Simulation summary

r2SCAN meta-GGA predicts that MgNbGa2 in #123 has an average volume per atom of 16.4 Å³/atom.